Computed values

Calculations on a neutral Ru-on-Ti antisite in Ti2Ru3IrAl2 (P4/mmm) (32-atom cell, from the pure elements) with HSE06 hybrid DFT (remark: doubtful: it includes the strain energy of another functional's geometry) yield a defect formation energy of 3.27 eV.
Calculations on a neutral Fe vacancy (site 2 of 2) in Fe2Pt (Pnma) (24-atom cell, Pt-rich) with r2SCAN meta-GGA (remark: doubtful: the cells may differ in a second way, such as a distortion that only some of them made, so their differences needn't come from the stated change) yield a defect formation energy of 1.21 eV.
With r2SCAN+D3(BJ), we obtain for a neutral Vac_Ta center in TiTaAl2 (P4/mmm, no. 123) (relative to the pure elements, supercell of 32 atoms) a defect formation energy of 1.69 eV.
Calculations on a neutral Vac_As center (site 3 of 3) in GaAl5PAs5 (R3, no. 146) (relative to the pure elements, supercell of 24 atoms) with r2SCAN meta-GGA yield a defect formation energy of 4.53 eV.
With HSE06 hybrid DFT, we obtain for a neutral Ti-on-Ge antisite in Ti6PtGe2 (P-62m) (27-atom cell, from the pure elements) (remark: doubtful: it includes the strain energy of another functional's geometry) a defect formation energy of 2.30 eV.
Calculations on a neutral Vac_Ag center in IrAgCu6 (P4/mmm, no. 123) (relative to the pure elements, supercell of 32 atoms) with r2SCAN meta-GGA yield a defect formation energy of 1.39 eV.
Calculations on a neutral C_i center in Pt3Cu8 (C2/m, no. 12) (33-atom supercell, Pt-rich conditions) with PET-MAD-S 1.6 (machine-learned potential) yield a defect formation energy of 2.25 eV.
Calculations on a neutral H_i center in pyrite-type PdN2 (Pa-3, no. 205) (48-atom supercell, Pd-rich conditions) with MACE-MPA-0+D3(BJ) (machine-learned potential) yield a defect formation energy of 0.39 eV.
With DFT-LDA, we obtain for a neutral K_Tl center in K2TlCl3 (Immm, no. 71) (relative to the pure elements, supercell of 30 atoms) (remark: doubtful: it includes the strain energy of another functional's geometry) a defect formation energy of -2.17 eV.
With HSE06 hybrid DFT, we obtain for a neutral Cu-on-Ga antisite (site 3 of 3) in Ca2Ni3CuGa4 (P-4m2) (30-atom cell, from the pure elements) (remark: doubtful: it includes the strain energy of another functional's geometry) a defect formation energy of 1.03 eV.
With HSE06 hybrid DFT, we obtain for a neutral Ni vacancy in Ir2Ni (Pnma) (24-atom cell, Ir-rich) (remark: doubtful: it includes the strain energy of another functional's geometry) a defect formation energy of 2.20 eV.
Calculations on a neutral Mg vacancy (12-fold site) in Mg8LaZn4 (I4/mmm) (52-atom cell, from the pure elements) with HSE06 hybrid DFT (remark: doubtful: it includes the strain energy of another functional's geometry) yield a defect formation energy of 1.33 eV.
With r2SCAN meta-GGA, we obtain for a neutral Vac_Cd center (next to 2 Se and 2 Te) in ordered Cd0.5Zn0.5Se0.25Te0.75 (Pm, no. 6) (relative to the pure elements, supercell of 32 atoms) a defect formation energy of 3.06 eV.
Calculations on a neutral N interstitial in VSe2 (P63/mmc) (36-atom cell, V-rich) with r2SCAN+D3(BJ) (remark: doubtful: the cells may differ in a second way, such as a distortion that only some of them made, so their differences needn't come from the stated change) yield a defect formation energy of 1.80 eV.
With MACE-MPA-0+D3(BJ) (machine-learned potential), we obtain for a neutral Vac_Se center in ZrSnS3Se (Cm, no. 8) (relative to the pure elements, supercell of 36 atoms) a defect formation energy of 1.23 eV.
With BEEF-vdW, we obtain for a neutral V interstitial in Ca2VN3 (Cmc21) (36-atom cell, from the pure elements) (remark: doubtful: it includes the strain energy of another functional's geometry) a defect formation energy of 3.64 eV.
Calculations on a neutral Ti interstitial in Mg7TiH16 (Fm-3m) (24-atom cell, from the pure elements) with LAK (remark: doubtful: it includes the strain energy of another functional's geometry) yield a defect formation energy of 1.84 eV.
Calculations on a neutral Vac_Mo center (site 3 of 3) in NbMo5 (C2/m, no. 12) (36-atom supercell, Nb-rich conditions) with DFT (PBEsol) yield a defect formation energy of 3.57 eV.
With MACE-MPA-0 (machine-learned potential), we obtain for a neutral Vac_Ni center in ZrNiCuZn (F-43m, no. 216) (relative to the pure elements, supercell of 32 atoms) a defect formation energy of 1.00 eV.
With DFT-LDA, we obtain for a neutral Vac_Zn center (site 2 of 4) in ordered Cd0.5Zn0.5S0.5Se0.5 (R3m, no. 160) (relative to the pure elements, supercell of 48 atoms) (remark: doubtful: it includes the strain energy of another functional's geometry) a defect formation energy of 3.79 eV.
With DFT (PBEsol), we obtain for a neutral Vac_W center in WMo2CrN4 (P-6m2, no. 187) (relative to the pure elements, supercell of 32 atoms) a defect formation energy of 1.17 eV.
Calculations on a neutral O vacancy (next to 1 Hf and 2 Nb) in HfNb2TiO8 (C2) (36-atom cell, from the pure elements) with r2SCAN meta-GGA yield a defect formation energy of 5.92 eV.
Calculations on a neutral Vac_N center (next to 1 Ge) in Y6ZnGeN8 (P-42m, no. 111) (relative to the pure elements, supercell of 32 atoms) with PET-OMat-S (machine-learned potential) yield a defect formation energy of 2.35 eV.
Calculations on a neutral Sn_i center in TaSn2S4Se2 (P-3m1, no. 164) (relative to the pure elements, supercell of 36 atoms) with rVV10 yield a defect formation energy of 0.19 eV.